The (0 0 1) face of rocksalt ZrN (6.9 Å thick layer) was studied in PBE, where its density of states within about 0.2 eV of the Fermi level equals 0.323 states/eV per atom.
Within r²SCAN+rVV10, As (Cmce, #64) is found to have a density of states within about 0.2 eV of the Fermi level of 0.014 states/eV per atom.